According to TPSS, RhCoAl2 (space group P4/mmm) (remark: doubtful: it includes the strain energy of another functional's geometry) has a formation energy per atom of -0.8 eV atom⁻¹.
According to r²SCAN, YAgTe2 (space group P-42_1m) (remark: doubtful: it includes the strain energy of another functional's geometry) has a formation energy per atom of -1.1 eV atom⁻¹.